DFT results

compound, system, theory, nearest Si neighbor distance of the Mo solute [Å], nearest Ni neighbor distance of the Mo solute [Å], Mo solute charge from Bader analysis [e], molybdenum solute atomic volume from Voronoi analysis [Å³]
substitutional Mo on the Si sublattice at the Σ5 (310)/[001] STGB in fluorite NiSi2, "most energetically favourable site, 1 impurity atom per 0.92 nm²", r2SCAN meta-GGA, 2.43, 2.70, 0.39, 13.0